Simulation summary

crystal, symmetry, system, method, remark, result
Ba₅Se₄S, Immm, "Ba vacancy (V_Ba), 2a (0, 0, 0)", r2SCAN+rVV10 with HSE06 band edges, further charges may be stable, unpaired electrons (charge +4) 0.00; unpaired electrons (charge +2) 0.00; unpaired electrons (charge -1) 1; unpaired electrons (charge -2) 0.00
CdI2-type HfS₂, -, "La-on-Hf substitution (La_Hf), in the growth limit that most favours this defect", r2SCAN+rVV10 with HSE06 band edges, further charges may be stable, formation energy with Fermi level at valence band top (charge +3) 1.95 eV; formation energy with Fermi level at valence band top (charge +2) 2.58 eV; formation energy with Fermi level at valence band top (charge +1) 2.76 eV; formation energy with Fermi level at valence band top (charge -1) 2.74 eV
ZnGa₂SiAs₄, I4̄2m, As vacancy (V_As), hybrid DFT (HSE06), further charges may be stable, transition level above valence band (+1/0) 0.77 eV; transition level below conduction band (+1/0) 0.91 eV; transition level above valence band (0/-1) 0.87 eV; transition level below conduction band (0/-1) 0.80 eV; transition level above valence band (-1/-3) 1.37 eV; transition level below conduction band (-1/-3) 0.31 eV
(010)-oriented BiNbO₄ surface, Cmc2₁, "outermost layer O, subsurface Bi", DFT (r2SCAN), -, surface energy 0.7 J/m²
cubic In₂O₃, -, Ge–C defect pair (Ge_In–C_O), PBE0, the host may rearrange around C_O–Ge_In(+5); C_O–Ge_In(+5) may not be converged, transition level above valence band (+5/+3) 1.93 eV
(101̄1)-oriented Sc₂(CN₂)₃ surface, R3̄c, "outermost layer CN₂, subsurface N, from the bulk band edges", DFT (r2SCAN), -, ionization energy 7.4 eV
BaCu₂O₂, I4₁/amd, "Cu antisite on the Ba site (Cu_Ba), in the growth limit that most favours this defect", r2SCAN with HSE06 band edges, -, formation energy with Fermi level at valence band top (charge -2) 4.89 eV; formation energy with Fermi level at valence band top (charge -3) 7.50 eV
Y₃Ni₆Al₂, Im3̄m, "neutral Al vacancy (V_Al), Al-rich growth conditions", DFT (r2SCAN), -, unrelaxed formation energy 2.82 eV; change of net moment 0.0 μB